wurtzite zinc monoxide, point defect P_O, net magnetization 0 μB (q = +7), 1 μB (q = +6) by DFT-HSE06 (remark: it has rearranged away from the named sites; the same atoms are lower as another defect; an unsure charge correction) -> total mass-weighted distortion ΔQ (+7/+6) 9.52 amu^½ Å, maximum atomic displacement between charge states +7 and +6 0.76 Å
the gas-phase ligand exchange SiHF3 + SiH4 → SiH2F2 + SiH3F by ωB97M-V//ωB97X-D3(BJ) (remark: not checked against measurements) -> 298 K reaction enthalpy 35.6 kJ mol⁻¹, Gibbs free energy of reaction at 100 °C and 1 bar 28.8 kJ mol⁻¹, Gibbs free energy of reaction at 200 °C and 1 bar 27.1 kJ mol⁻¹, Gibbs free energy of reaction at 300 °C and 1 bar 25.5 kJ mol⁻¹, Gibbs free energy of reaction at 400 °C and 1 bar 23.8 kJ mol⁻¹
a 5-layer stack of MoSe2 in AbA CaC AbA BcB CaC stacking, sites lettered from the bottom, anions in capitals by optB86b-vdW (remark: not checked against measurements; sensitive to the choice of valence shells) -> van der Waals gap between the facing atomic planes of layers 1 and 2 from the bottom 3.169 Å, van der Waals gap between the facing atomic planes of layers 2 and 3 from the bottom 3.170 Å, van der Waals gap between the facing atomic planes of layers 3 and 4 from the bottom 3.168 Å, van der Waals gap between the facing atomic planes of layers 4 and 5 from the bottom 3.168 Å
HCl* → Cl* + H* on Cl-precovered Ir(111) (7.8 Cl atoms/nm²), simulation cell of 1.03 nm² in the surface plane by r²SCAN+rVV10//rev-vdW-DF2 (remark: not checked against measurements; the search may have missed a lower arrangement of the layer) -> ΔE_rxn (species adsorbed separately) -0.04 eV